Simulation summary

| Crystal | Symmetry | Method | Remark | Hole eff. mass (directional harmonic avg.) [mₑ] |
|---|---|---|---|---|
| CdPb2SSe2 | Cmc21 | DFT (PBEsol) | doubtful: two programs disagree under PBEsol | 0.353 |